HSE06 run on 4H-silicon carbide in P6₃mc, nearest-neighbor Ti_Si–Hᵢ pair, 4H polytype, charge 0, spin 1/2, on the quasi-cubic site of Si, about Cs symmetry, nucleus: Ti with 1 H at 1.78 Å and 5 C at 1.98 to 2.55 Å, part of the defect and with the most spin (remark: this charge is never the stable one) finished: spin-up minus spin-down electron count in the atom's Voronoi cell = 0.759 electrons, Ns↑ − Ns↓ in the atom's PAW sphere = 0.006 electrons, integrated p spin density inside the atomic PAW sphere = 0.004 electrons, d-projected spin magnetization within the atom's PAW sphere = 0.724 electrons
r²SCAN on HSE06 geometries run on monoclinic hafnia in P2₁/c, nearest-neighbor Si_Hf–Si_Hf pair, charge +1, spin 1/2, about C1 symmetry, nucleus: Hf with 7 O at 2.01 to 2.27 Å, 2.27 Å from the atom with the most spin finished: spin-up minus spin-down electron count in the atom's Voronoi cell = -0.012 electrons